Computed values

DFT-PBEsol predicts that tetragonal ordered PbZr0.5Ti0.5O3 (P4/mmm, no. 123) has a reciprocal of the direction-averaged inverse hole effective mass of 0.432 m_0. DFT-PBEsol gives tetragonal CsInCl4 (P4_2/nmc, no. 137) (biaxially strained by -2.25% in the (001) plane, cell otherwise fixed) (remark: doubtful) a reciprocal of the direction-averaged inverse hole effective mass of 1.647 m_0. DFT-PBE gives tetragonal barium titanium oxide (P4mm, no. 99) (biaxially strained by +2.4% in the (110) plane, cell otherwise fixed) (remark: doubtful) a reciprocal of the direction-averaged inverse hole effective mass of 1.348 m_0. BLYP+D3 gives CdBe3Se2Te2 (Pm) a reciprocal of the direction-averaged inverse hole effective mass of 0.316 m_0. GFN1-xTB (tight binding) predicts that 24R-silicon carbide (R3m, no. 160) (biaxially strained by -1.5% in the (0001) plane, cell otherwise fixed) has a reciprocal of the direction-averaged inverse hole effective mass of 1.066 m_0. In experiments on unstrained SiC (4H, P63mc), the hole mass is 1 m_e (density-of-states). rev-vdW-DF2 predicts that monoclinic SnSi2O6 (C2, no. 5) (+1% axial strain in the [001] direction) has a reciprocal of the direction-averaged inverse hole effective mass of 2.901 m_0, an energy relative to the unstrained structure of 0.302 meV/atom and a tension-positive uniaxial stress of 0.729 GPa. DFT-PBEsol gives Cu2CaSiTe4 (I-42m) a reciprocal of the direction-averaged inverse hole effective mass of 0.457 m_0. PBE+D3 predicts that a two-dimensional crystal of BiSbSe3 has a reciprocal of the direction-averaged inverse hole effective mass of 0.582 m_0.